Calculated properties

cubic HfO<sub>2</sub>(110) on top of tetragonal AlInP<sub>2</sub>(100) [zincblende (110)] by r2SCAN+rVV10 → interfacial work of separation 1.36 J m⁻², shortest nearest-neighbour distance across the interface 1.71 Å, interface dipole -1.76 eV
NiSi<sub>2</sub>/GaAs(001) Schottky junction by r2SCAN with HSE06 band edges (remark: this method failed a lab check: a barrier's change between two contacts on one III–V crystal; this method failed a lab check: a barrier's change between two nitrides or other such compounds on Si or Ge) → E<sub>c</sub> − E<sub>F</sub> at the interface 0.90 eV, E<sub>F</sub> − E<sub>v</sub> at the interface 0.32 eV
In0.0625Al0.125Ga0.8125N/In0.1875Al0.8125N on GaN(0001) by HSE06 with spin–orbit coupling → conduction-band edge of the second layer above that of the first layer 0.357 eV, theoretical energy gap of the first layer 3.163 eV, theoretical energy gap of the second layer 3.668 eV
Mo<sub>3</sub>P/AlSb(110) Schottky junction by r2SCAN with HSE06 band edges (remark: this method failed its lab check) → E<sub>c</sub> − E<sub>F</sub> at the interface 0.94 eV, E<sub>F</sub> − E<sub>v</sub> at the interface 0.63 eV